According to DFT-PBEsol, Si at the Fe position (Si_{Fe}) in L12 Fe3Pt (1-in-24 replacement) has a lattice constant a of 3.667 Å, a mean distance from the doped site to its 12 nearest neighbours of 2.591 Å and a change in volume per atom of -0.558 %.

At the SevenNet-0 (machine-learned potential) level, Na5O4Ru in C2/m, No. 12 shows a bulk modulus of 50 GPa.